Calculated properties

We ran r²SCAN on Fe at the Mn position in MnIr$_4$Ga$_3$ (I4/mmm) (on 1 of 4 sublattice sites) and found that its a-axis length is 4.276 Å, its c is 12.10 Å, its doped-site bond distance d$_{avg}$, averaged over the 8 nearest neighbours is 2.609 Å and its ΔV/V (per-atom volumes) is -0.197 %.
When the neutral P vacancy (5-fold site) in Sc$_2$Ru$_{12}$P$_7$ (P$\bar{6}$) (vs. pure elements, 42 atoms/cell) is calculated with r²SCAN, the E$_{form}$ is 4.7 eV.
When La2InGa (P4/mmm) is calculated with HSE, the electronic density of states near the Fermi level (within about 0.2 eV) is 0.401 states/eV per atom and the mean Fermi velocity ⟨v$_F$⟩ is 4.800 10⁵ m/s.
When Mg2InCr3S8 (R-3m) is calculated with PBEsol+DMFT (remark: not the ground state), the largest long-lived d-shell local moment in the paramagnetic state is 3.165 μB and the largest instantaneous d-electron local moment is 3.365 μB.
We ran r²SCAN on Au substituting for Pt in Zr4PtGa3 (Pmm2) (1 in 4) and found that its a-axis length is 3.896 Å, its cell parameter along the b axis is 3.872 Å, its c is 10.31 Å, its doped-site bond distance d$_{avg}$, averaged over the 9 nearest neighbours is 2.885 Å and its ΔV/V (per-atom volumes) is 0.577 %.
We ran optPBE-vdW on Ag at the Pd position (8-fold site) in Sr$_3$LaPd$_4$ (P4/mmm) (on 1 of 16 sublattice sites) and found that its electronic density of states near the Fermi level (within about 0.4 eV) is 0.401 states/eV per atom.
When the Pd$_5$In$_2$Ge(100) surface (Pbam) (film thickness 8.4 Å) is calculated with HSE (remark: doubtful: it includes the strain energy of another functional's geometry), the E$_{surf}$ is 1.0 J/m².
We ran HSE on the RhAl$_6$Ge$_2$(10$\bar{1}$0) surface (P$\bar{6}$2m) (film thickness 5.8 Å) (remark: doubtful: it includes the strain energy of another functional's geometry) and found that its E$_{surf}$ is 0.8 J/m².
When a neutral Co vacancy in Sr2CoOsO6 (I4/m) (40-atom cell) is calculated with HSE03, the net spin magnetisation per cell is 17 μB and the max. atomic spin moment m$_s$ is 3.140 μB.
We ran HSE on Br at the Cl position (4-fold site) in RbCl$_3$ (R$\bar{3}$m) (on 1 of 24 sublattice sites) and found that its calculated largest eigenvalue gap in the neighborhood of the Fermi level is 3.922 eV and its calculated highest occupied to lowest unoccupied eigenvalue gap is 3.922 eV.
When the neutral Al vacancy (site 2 of 5) in Ga$_3$Al$_5$As$_7$Sb (Cm) (supercell of 32 atoms) is calculated with r²SCAN, the mean radial shift ⟨Δr⟩ of the defect's first neighbours (negative if inward) is -0.318 Å and the greatest distance moved by any host atom is 0.772 Å.
When the neutral Cu vacancy in SrCuGe (P4/nmm) (supercell of 24 atoms) is calculated with HSE, the electronic density of states near the Fermi level (within about 0.4 eV) is 0.448 states/eV per atom.
When Ga substituting for Sb in ScNi2Sb (Fm-3m) (1 in 8) is calculated with GGA-PBEsol, the a-axis length is 6.147 Å, the doped-site bond distance d$_{avg}$, averaged over the 8 nearest neighbours is 2.571 Å and the ΔV/V (per-atom volumes) is -1.146 %.
We ran GGA-PBEsol on Zn at the Ni position (site 1 of 6) in Co$_5$Pt$_3$Ni$_6$ (P3m1) (doped with 5.56% zinc) and found that its a-axis length is 2.583 Å, its c is 28.52 Å, its doped-site bond distance d$_{avg}$, averaged over the 12 nearest neighbours is 2.577 Å and its ΔV/V (per-atom volumes) is 0.404 %.
When RbBa$_2$TaO$_5$ (Immm) is calculated with r²SCAN (remark: doubtful), the average electron effective mass is 1.31 m_e.
We ran N12 on La at the Ba position in Ba$_4$Fe$_3$PbO$_{12}$ (Im$\bar{3}$m) (on 1 of 8 sublattice sites) (remark: doubtful) and found that its degree of spin polarisation around E$_F$ is -51.69 %.
When the (11-20) surface of Li6NCl3 (P-3m1) (3.6 Å film) is calculated with HSE, the average nearest-neighbour interatomic distance is 2.091 Å, the film thickness (nucleus to nucleus) is 2.104 Å and the shortest interatomic contact is 1.869 Å.
When the ScRuNiZn(110) surface (F$\bar{4}$3m) (film thickness 8.6 Å) is calculated with HSE, the vacuum work function is 3.8 eV.
We ran r²SCAN+D3(BJ) on neutral O in an interstitial position in ordered Cd$_{0.5}$Zn$_{0.5}$Te (P$\bar{4}$m2) (vs. pure elements, 32 atoms/cell) and found that its E$_{form}$ is -0.4 eV.
When Te substituting for P (next to 4 Ga) in InGa3P4 (Amm2) (1 in 16) is calculated with GGA-PBEsol, the substitution energy is 1.0 eV.
We ran WC on Li$_5$CuO$_4$ (C2/m) and found that its mean atomic volume is 10 Å3/atom.
We ran HSE on Cs$_4$CdHgTe$_4$ (I222) and found that its ΔE$_f$ is -1.0 eV per atom.
When SnGe2SiTe4S4 (P2) is calculated with MACE-MPA-0+D3(BJ) (machine-learned potential), the speed of sound (shear waves, polycrystal) is 1.724 km s⁻¹ and the Debye characteristic temperature from elastic data is 187.8 K.
We ran SevenNet-l3i5 (machine-learned potential) on a neutral Sn antisite on the Rh site in HfRhPdSn (F$\bar{4}$3m) (vs. pure elements, 32 atoms/cell) and found that its E$_{form}$ is 1.5 eV.
When the Hf$_2$FeIn(110) surface (P4/mmm) (film thickness 10.7 Å) is calculated with GGA-PBEsol, the E$_{surf}$ is 1.6 J/m².
We ran GGA-PBEsol on Rh$_4$Cu (I4/m) and found that its bulk modulus is 267 GPa.
We ran r²SCAN on the MnO$_2$(110) surface (I4/m) (film thickness 6.9 Å) (remark: not the ground state) and found that its magnetization M is 1.0 Bohr magnetons per atom.
When the (101) surface of Rb4SSe (P4/mmm) (13.5 Å film) is calculated with HSE, the valence band maximum below the vacuum level is 3.5 eV.
When La$_3$LuNi$_4$Sn$_2$ (Amm2) is calculated with r²SCAN, the ΔE$_f$ is -0.5 eV per atom.
We ran r²SCAN+D3(BJ) on a sheet of Ti$_2$Sn$_3$S$_6$Se$_4$ (C2/m) (1 layer thick) and found that its ΔE$_f$ is -0.8 eV per atom.
When Au at the Sn position in LiNbO3-type ZnSnO$_3$ (on 1 of 8 sublattice sites) is calculated with DD-r²SCANH, the net spin magnetisation per cell is 1 μB and the max. atomic spin moment m$_s$ is 0.540 μB.
We ran GGA-PBEsol on the (100) surface of YMn4Si2 (#65) (slab thickness = 9.6 Å) and found that its electronic density of states near the Fermi level (within about 0.2 eV) is 0.905 states/eV per atom.